Computed values

hafnium oxide (HfO$_{2}$) (space group Pca2$_{1}$), ($\mathrm{La_{Hf}}$ + $\mathrm{Ta_{Hf}}$) complex, charge -3, spin 1/2, about C1 symmetry, nucleus: O with 1 Ta at 2.05 Å, 2 Hf at 2.07 Å and 1 La at 2.57 Å, 2.05 Å from the atom with the most spin by r2SCAN on HSE06 geometries (remark: the electron may be partly the host's own; in a test radical the isotropic part was over 25% off the all-electron value) -> isotropic ¹⁷O hyperfine coupling a -3.24 MHz, axial ¹⁷O hyperfine coupling b (A∥ = a + 2b) -4.46 MHz
MgO (space group Fm-3m), Ni on Mg's site, in its lowest form at each charge by HSE06 (remark: the supercell may bias an open shell's anisotropy; not checked against measurements) -> transition level above the valence band top at a hydrostatic volume change of -1.5% (+1/0) 1.036 eV, transition level above the valence band top at a hydrostatic volume change of +1.5% (+1/0) 0.993 eV, transition level above the valence band top at -2% biaxial strain in the (001) plane in the most favourable orientation (+1/0) 1.098 eV, transition level above the valence band top at +2% biaxial strain in the (001) plane in the most favourable orientation (+1/0) 0.999 eV, transition level above the valence band top at -1% strain under uniaxial stress along [110] in the most favourable orientation (+1/0) 1.011 eV, transition level above the valence band top at +1% strain under uniaxial stress along [110] in the most favourable orientation (+1/0) 0.970 eV